Calculated properties

anatase TiO2 with 1 Zn for Ti and 1 O vacancy in 12 formula units, lowest arrangement found, stress-free, space group Cm, the ideal anatase cell's axes a ≤ b | LDA (remark: the same calculation in r2SCAN+rVV10 missed its lab check) | frequency of the a-polarised soft phonon 252 cm-1 | soft-mode frequency ω_s in the b direction 118 cm-1 | soft phonon frequency for polarization along c 358 cm-1 | proportion of the ionic dielectric response along a arising from the soft phonon 0.29 | relative contribution of the soft mode to the lattice dielectric constant along b 0.12 | fraction of the c-axis ionic permittivity due to the soft mode 0.26
perovskite-type CaTiO3 co-doped on the Ti sublattice with 1 Y and 1 Nb per 8 formula units, lowest-energy config. found, stress = 0, SG P1, pseudocubic a ≤ b ≤ c | PBEsol (remark: the same calculation in r2SCAN+rVV10 missed its lab check; the cell is polar, so this may be a frozen ferroelectric's response) | frequency of the a-polarised soft phonon 58 cm-1 | soft-mode frequency ω_s in the b direction 68 cm-1 | soft phonon frequency for polarization along c 81 cm-1 | proportion of the ionic dielectric response along a arising from the soft phonon 0.23 | relative contribution of the soft mode to the lattice dielectric constant along b 0.12 | fraction of the c-axis ionic permittivity due to the soft mode 0.10
anatase TiO2, (001) film at +3% biaxial strain, space group P41212, the ideal anatase cell's axes a ≤ b | r2SCAN+rVV10 (remark: this method missed its lab check; r2SCAN+rVV10 missed a lab check of how strain shifts anatase's soft mode) | frequency of the a-polarised soft phonon 192 cm-1 | soft-mode frequency ω_s in the b direction 192 cm-1 | soft phonon frequency for polarization along c 112 cm-1 | proportion of the ionic dielectric response along a arising from the soft phonon 0.90 | relative contribution of the soft mode to the lattice dielectric constant along b 0.90 | fraction of the c-axis ionic permittivity due to the soft mode 0.45
Hf-alloyed CaTiO3 perovskite with 4 Hf on the Ti sublattice per 8 formula units, single SQS, zero stress, space group P1, pseudocubic axes with a ≤ b ≤ c | PBEsol (remark: the same calculation in r2SCAN+rVV10 missed its lab check; the cell is polar, so this may be a frozen ferroelectric's response) | frequency of the a-polarised soft phonon 80 cm-1 | soft-mode frequency ω_s in the b direction 191 cm-1 | soft phonon frequency for polarization along c 245 cm-1 | proportion of the ionic dielectric response along a arising from the soft phonon 0.17 | relative contribution of the soft mode to the lattice dielectric constant along b 0.10 | fraction of the c-axis ionic permittivity due to the soft mode 0.07
rutile TiO2 with 2 Al_Ti and 1 V_O per 16-f.u. cell, lowest arrangement found, (001) film at 0% biaxial strain, space group Fmm2, the ideal rutile cell's axes a ≤ b | r2SCAN+rVV10 (remark: this method missed its lab check; functionals disagree on whether it's polar; the cell is polar, so this may be a frozen ferroelectric's response; r2SCAN+rVV10 missed a lab check of how strain shifts anatase's soft mode; undoped rutile TiO2 comes out much too soft) | frequency of the a-polarised soft phonon 80 cm-1 | soft-mode frequency ω_s in the b direction 80 cm-1 | soft phonon frequency for polarization along c 34 cm-1 | proportion of the ionic dielectric response along a arising from the soft phonon 0.47 | relative contribution of the soft mode to the lattice dielectric constant along b 0.47 | fraction of the c-axis ionic permittivity due to the soft mode 0.83
(001)-oriented SrTiO3/CaTiO3 perovskite superlattice, 1 and 1 cation planes in turn, stress-free, space group Pmc21, pseudocubic axes a ≤ b | r2SCAN+rVV10 (remark: this method missed its lab check; the cell is polar, so this may be a frozen ferroelectric's response; omits the quantum motion that keeps real SrTiO3 non-polar) | frequency of the a-polarised soft phonon 100 cm-1 | soft-mode frequency ω_s in the b direction 100 cm-1 | soft phonon frequency for polarization along c 78 cm-1 | proportion of the ionic dielectric response along a arising from the soft phonon 0.35 | relative contribution of the soft mode to the lattice dielectric constant along b 0.35 | fraction of the c-axis ionic permittivity due to the soft mode 0.90
perovskite phase of CaZrO3, P21/m film in (001) orientation, strained -1% along both in-plane directions, a ≤ b in the pseudocubic basis | PBEsol (remark: the same calculation in r2SCAN+rVV10 missed its lab check; r2SCAN+rVV10 missed a lab check of how strain shifts anatase's soft mode) | frequency of the a-polarised soft phonon 189 cm-1 | soft-mode frequency ω_s in the b direction 84 cm-1 | soft phonon frequency for polarization along c 117 cm-1 | proportion of the ionic dielectric response along a arising from the soft phonon 0.15 | relative contribution of the soft mode to the lattice dielectric constant along b 0.44 | fraction of the c-axis ionic permittivity due to the soft mode 0.19
perovskite SrHfO3 with 1 Sr for Hf and 1 O vacancy in 8 formula units, lowest arrangement found, stress-free, space group P1, pseudocubic axes a ≤ b ≤ c | LDA (remark: the same calculation in r2SCAN+rVV10 missed its lab check) | frequency of the a-polarised soft phonon 136 cm-1 | soft-mode frequency ω_s in the b direction 196 cm-1 | soft phonon frequency for polarization along c 205 cm-1 | proportion of the ionic dielectric response along a arising from the soft phonon 0.09 | relative contribution of the soft mode to the lattice dielectric constant along b 0.09 | fraction of the c-axis ionic permittivity due to the soft mode 0.11
anatase TiO2 with 2 Y for Ti and 2 Cl for O in 8 formula units, lowest arrangement found, stress-free, space group P-1, the ideal anatase cell's axes a ≤ b | LDA (remark: the same calculation in r2SCAN+rVV10 missed its lab check; functionals give different forms of the anatase cell) | frequency of the a-polarised soft phonon 141 cm-1 | soft-mode frequency ω_s in the b direction 141 cm-1 | soft phonon frequency for polarization along c 96 cm-1 | proportion of the ionic dielectric response along a arising from the soft phonon 0.12 | relative contribution of the soft mode to the lattice dielectric constant along b 0.20 | fraction of the c-axis ionic permittivity due to the soft mode 0.13
Zr-alloyed SrTiO3 perovskite with 1 Zr on the Ti sublattice per 4 formula units, (111) film clamped to the lattice of SrRuO3, space group P1, pseudocubic axes a ≤ b ≤ c | PBEsol (remark: the same calculation in r2SCAN+rVV10 missed its lab check; for one orientation of the dopants; the cell is polar, so this may be a frozen ferroelectric's response; r2SCAN+rVV10 missed a lab check of how strain shifts anatase's soft mode; omits the quantum motion that keeps real SrTiO3 non-polar) | frequency of the a-polarised soft phonon 92 cm-1 | soft-mode frequency ω_s in the b direction 92 cm-1 | soft phonon frequency for polarization along c 156 cm-1 | proportion of the ionic dielectric response along a arising from the soft phonon 0.18 | relative contribution of the soft mode to the lattice dielectric constant along b 0.32 | fraction of the c-axis ionic permittivity due to the soft mode 0.15
lanthanum- and tantalum-doped TiO2 anatase (1 La and 1 Ta in place of titanium in 8 formula units), most stable of the configurations tested, unstressed, P1 space group, axes in the ideal anatase setting with a ≤ b | r2SCAN+rVV10 (remark: this method missed its lab check; the cell is polar, so this may be a frozen ferroelectric's response) | frequency of the a-polarised soft phonon 137 cm-1 | soft-mode frequency ω_s in the b direction 97 cm-1 | soft phonon frequency for polarization along c 352 cm-1 | proportion of the ionic dielectric response along a arising from the soft phonon 0.13 | relative contribution of the soft mode to the lattice dielectric constant along b 0.26 | fraction of the c-axis ionic permittivity due to the soft mode 0.24
perovskite BaTiO3, (001) film at +3% biaxial strain, space group Amm2, pseudocubic axes a ≤ b | LDA (remark: the same calculation in r2SCAN+rVV10 missed its lab check; the cell is polar, so this may be a frozen ferroelectric's response; r2SCAN+rVV10 missed a lab check of how strain shifts anatase's soft mode) | frequency of the a-polarised soft phonon 152 cm-1 | soft-mode frequency ω_s in the b direction 152 cm-1 | soft phonon frequency for polarization along c 166 cm-1 | proportion of the ionic dielectric response along a arising from the soft phonon 0.26 | relative contribution of the soft mode to the lattice dielectric constant along b 0.25 | fraction of the c-axis ionic permittivity due to the soft mode 0.13
anatase TiO2:Ca (2 Ca replacing Ti, 2 O vacancies, 8-formula-unit cell), lowest-energy configuration found, relaxed to zero stress, space group P-1, parent anatase axes with a ≤ b | r2SCAN+rVV10 (remark: this method missed its lab check; the anatase cell is probably only metastable; the anatase cell is partly reconstructed) | frequency of the a-polarised soft phonon 430 cm-1 | soft-mode frequency ω_s in the b direction 206 cm-1 | soft phonon frequency for polarization along c 280 cm-1 | proportion of the ionic dielectric response along a arising from the soft phonon 0.22 | relative contribution of the soft mode to the lattice dielectric constant along b 0.14 | fraction of the c-axis ionic permittivity due to the soft mode 0.10
a (001) superlattice of perovskite SrTiO3 and SrZrO3, 1 and 1 cation planes in turn, stress-free, space group Pc, pseudocubic axes a ≤ b | r2SCAN+rVV10 (remark: this method missed its lab check; the cell is polar, so this may be a frozen ferroelectric's response; omits the quantum motion that keeps real SrTiO3 non-polar) | frequency of the a-polarised soft phonon 219 cm-1 | soft-mode frequency ω_s in the b direction 219 cm-1 | soft phonon frequency for polarization along c 165 cm-1 | proportion of the ionic dielectric response along a arising from the soft phonon 0.20 | relative contribution of the soft mode to the lattice dielectric constant along b 0.20 | fraction of the c-axis ionic permittivity due to the soft mode 0.13
perovskite phase of LaGaO3, space group Pnma, zero stress, pseudocubic axes with a ≤ b ≤ c | PBEsol (remark: the same calculation in r2SCAN+rVV10 missed its lab check) | frequency of the a-polarised soft phonon 157 cm-1 | soft-mode frequency ω_s in the b direction 154 cm-1 | soft phonon frequency for polarization along c 154 cm-1 | proportion of the ionic dielectric response along a arising from the soft phonon 0.15 | relative contribution of the soft mode to the lattice dielectric constant along b 0.23 | fraction of the c-axis ionic permittivity due to the soft mode 0.23
anatase TiO2 with 1 Pb for Ti and 1 O vacancy in 12 formula units, lowest arrangement found, stress-free, space group P1, the ideal anatase cell's axes a ≤ b | PBEsol (remark: the same calculation in r2SCAN+rVV10 missed its lab check; the anatase cell is partly reconstructed) | frequency of the a-polarised soft phonon 251 cm-1 | soft-mode frequency ω_s in the b direction 254 cm-1 | soft phonon frequency for polarization along c 335 cm-1 | proportion of the ionic dielectric response along a arising from the soft phonon 0.12 | relative contribution of the soft mode to the lattice dielectric constant along b 0.21 | fraction of the c-axis ionic permittivity due to the soft mode 0.09